{"compound": "Ag₅Ni", "space_group": "Cmmm", "method": "r²SCAN", "atomic volume [Å^3/atom]": 16.1}
{"compound": "Bi2Sb4O8Te", "space_group": "P-1", "method": "r2SCAN+D4", "atomic volume [Å^3/atom]": 20.2}